DFT-PBEsol gives a CdSiP2(11-20) slab (space group R3m, No. 160) (5.9 Å thick layer) a density of states within about 0.2 eV of the Fermi level of 0.473 states/eV per atom.
DFT-r2SCAN gives a Mo4W(110) slab (space group I4/m, No. 87) (4.9 Å thick layer) a density of states within about 0.2 eV of the Fermi level of 0.938 states/eV per atom.
DFT-PBE predicts that Pt2Mo-type VNi2 (space group Immm) has a density of states within about 0.2 eV of the Fermi level of 0.848 states/eV per atom and a mean Fermi velocity of 3.510 10⁵ m/s.
DFT-r2SCAN gives a NaTl-type ZnLi(111) slab (14.2 Å thick layer) a density of states within about 0.2 eV of the Fermi level of 0.318 states/eV per atom.
DFT-PBEsol gives a FeB-type LaSi(010) slab (7.9 Å thick layer) a density of states within about 0.2 eV of the Fermi level of 0.764 states/eV per atom.
DFT-PBEsol gives MoWN2 (space group P3m1, No. 156) a density of states within about 0.2 eV of the Fermi level of 0.645 states/eV per atom, a shear modulus (Hill average) of 77.31 GPa, a Young's modulus (Hill average) of 213.7 GPa, an elastic constant C11 of 374.8 GPa, an elastic constant C12 of 208.4 GPa and an elastic constant C13 of 250.7 GPa.
RPBE predicts that a CdI2-type PdTe2(10-10) slab (10.6 Å thick layer) (remark: doubtful) has a density of states within about 0.2 eV of the Fermi level of 0.307 states/eV per atom.
DFT-r2SCAN gives a MoTaN2(11-20) slab (space group P3m1, No. 156) (4.6 Å thick layer) a density of states within about 0.2 eV of the Fermi level of 0.370 states/eV per atom.
DFT-PBEsol predicts that a thin (311)-oriented layer of Au (~9 Å thick) has a density of states within about 0.2 eV of the Fermi level of 0.322 states/eV per atom.
DFT-PBE predicts that a Co2VTiSi2(100) slab (space group Pmn21, No. 31) (7.2 Å thick layer) has a density of states within about 0.2 eV of the Fermi level of 1.162 states/eV per atom.
DFT-PBE gives a tetragonal WSi2(001) slab (15.7 Å thick layer) a density of states within about 0.2 eV of the Fermi level of 0.363 states/eV per atom.
DFT-r2SCAN predicts that an Al6Co(110) slab (space group Immm, No. 71) (11.3 Å thick layer) has a density of states within about 0.2 eV of the Fermi level of 0.417 states/eV per atom.
DFT-PBEsol predicts that the (001) surface of CoNi2Si6 (space group Immm) (17.0 Å film) has a density of states within about 0.2 eV of the Fermi level of 0.163 states/eV per atom.
SCAN gives a thin (11-20)-oriented layer of TiWC2 (~8 Å slab cut parallel to the {110} planes of the cubic parent structure) a density of states within about 0.2 eV of the Fermi level of 0.456 states/eV per atom.
PBE+D3(BJ) gives a freestanding sheet of MoSeTe (space group P21/m, No. 11) (2-layer slab) a density of states within about 0.2 eV of the Fermi level of 0.299 states/eV per atom.
DFT-PBEsol predicts that a B2 FeCo(110) slab (space group Pm-3m, No. 221) (4.0 Å thick layer) has a density of states within about 0.2 eV of the Fermi level of 0.778 states/eV per atom, a spin polarisation near the Fermi level of -54.35 % and a largest spin moment on one atom of 2.763 μB.
DFT-PBE predicts that a MoHfN2(11-20) slab (space group P-6m2, No. 187) (6.0 Å thick layer) has a density of states within about 0.2 eV of the Fermi level of 0.875 states/eV per atom.
DFT-PBEsol predicts that SnNiLaH2 (space group P63/mmc, No. 194) has a density of states within about 0.2 eV of the Fermi level of 0.381 states/eV per atom.
DFT-PBE predicts that a thin (010)-oriented layer of BiPb (slab thickness of about 13 Å, indexed in the ordered cell, Pb atoms nearest the surface replaced with Sn) has a density of states within about 0.2 eV of the Fermi level of 0.496 states/eV per atom.
DFT-r2SCAN predicts that face-centered cubic Ti has a density of states within about 0.2 eV of the Fermi level of 1.493 states/eV per atom and a mean Fermi velocity of 3.700 10⁵ m/s.
DFT-PBEsol gives WAlN2 (space group P3m1) a density of states within about 0.2 eV of the Fermi level of 0.666 states/eV per atom, a mean Fermi velocity of 2.460 10⁵ m/s, a shear modulus (Hill average) of 102.6 GPa, a Young's modulus (Hill average) of 271.5 GPa, an elastic constant C11 of 388.2 GPa and an elastic constant C12 of 161.0 GPa.
DFT (LDA) predicts that a Cu2Ti(001) slab (space group Cmcm, No. 63) (4.4 Å thick layer) (remark: doubtful: this method may have relaxed the cell to another structure than the given one) has a density of states within about 0.2 eV of the Fermi level of 0.874 states/eV per atom.
optB86b-vdW predicts that a Cd3Th(0001) slab (space group P63/mmc, No. 194) (9.8 Å thick layer) (remark: doubtful) has a density of states within about 0.2 eV of the Fermi level of 0.726 states/eV per atom.
optB88-vdW gives an IrLaGe3(100) slab (space group I4mm, No. 107) (6.6 Å thick layer) (remark: doubtful) a density of states within about 0.2 eV of the Fermi level of 0.356 states/eV per atom.